[r²SCAN+rVV10] Hf(NMe2)4 adsorbed on AlN(10-10), with one NH2 on each top Al and one H on each top N, molecular adsorbate, areal density 1.08 nm⁻²: surface distortion energy = 0.40 eV, adsorbate deformation energy = 0.46 eV, interaction term of the adsorption energy, with adsorbate and surface in their deformed geometries = -1.86 eV, ΔEc,nl on adsorption (nonlocal dispersion term) = -0.84 eV
[r²SCAN+rVV10] SiMe3(NMe2) adsorbed on hydroxylated tetragonal SrTiO3(001), SrO-ended, with 3.3 OH that bridge two Sr and 3.3 lattice OH per nm², molecular adsorbate, areal density 0.83 nm⁻² (remark: the real surface's reconstruction is left out; the surface is metastable, as it has a lower form; a bond of the surface opens): surface distortion energy = 0.21 eV, adsorbate deformation energy = 0.17 eV, interaction term of the adsorption energy, with adsorbate and surface in their deformed geometries = -1.27 eV, ΔEc,nl on adsorption (nonlocal dispersion term) = -0.54 eV
[r²SCAN+rVV10] Mo(C₆H₆)₂ over Ru(0001) partly covered by a (2×2) O adlayer of one-quarter monolayer in hcp threefold hollows, molecular adsorbate, areal density 0.99 nm⁻² (remark: partly dissociated, with a bond stretched by over 18%; at best metastable, as a reacted form is lower in r2SCAN+rVV10; a bond of the surface opens): surface distortion energy = 1.43 eV, adsorbate deformation energy = 6.70 eV, interaction term of the adsorption energy, with adsorbate and surface in their deformed geometries = -10.08 eV, ΔEc,nl on adsorption (nonlocal dispersion term) = -1.09 eV
[r²SCAN+rVV10] HfCp(NMe2)3 adsorbed on bare β-Mo2N(001), molecular adsorbate, areal density 0.69 nm⁻² (remark: partly dissociated, with a bond stretched by over 18%; the surface is metastable, as it has a lower form): surface distortion energy = 1.21 eV, adsorbate deformation energy = 5.61 eV, interaction term of the adsorption energy, with adsorbate and surface in their deformed geometries = -10.70 eV
[r²SCAN+rVV10] AsH₃ adsorption on fluorinated bixbyite Y₂O₃(111), bridging F coverage 3.1 nm⁻², molecular adsorbate, areal density 0.52 nm⁻²: surface distortion energy = 0.03 eV, adsorbate deformation energy = 0.02 eV, interaction term of the adsorption energy, with adsorbate and surface in their deformed geometries = -0.56 eV, ΔEc,nl on adsorption (nonlocal dispersion term) = -0.15 eV, ΔE_ZPE on adsorption = 0.05 eV, highest harmonic vibrational frequency of the adsorbate = 2255 cm⁻¹
[r²SCAN+rVV10] Sn(NMe2)4 adsorbed on bare bixbyite In2O3(111), molecular adsorbate, areal density 0.56 nm⁻² (remark: a bond of the surface opens): surface distortion energy = 0.79 eV, adsorbate deformation energy = 1.49 eV, interaction term of the adsorption energy, with adsorbate and surface in their deformed geometries = -5.44 eV, ΔEc,nl on adsorption (nonlocal dispersion term) = -1.08 eV
[r²SCAN+rVV10] SiH3(NMe2) adsorbed on bare diamond(100), with symmetric dimers (2×1), molecular adsorbate, areal density 0.99 nm⁻² (remark: a lower magnetic state wasn't used; at best metastable, as a reacted form is lower in r2SCAN+rVV10): surface distortion energy = 0.01 eV, adsorbate deformation energy = 0.04 eV, interaction term of the adsorption energy, with adsorbate and surface in their deformed geometries = -0.61 eV, ΔEc,nl on adsorption (nonlocal dispersion term) = -0.40 eV
[r²SCAN+rVV10] pyridine adsorbate on pristine IrO₂(110), molecular adsorbate, areal density 0.83 nm⁻² (remark: the thin slab distorts): surface distortion energy = 0.18 eV, adsorbate deformation energy = 0.04 eV, interaction term of the adsorption energy, with adsorbate and surface in their deformed geometries = -3.12 eV, ΔEc,nl on adsorption (nonlocal dispersion term) = -0.42 eV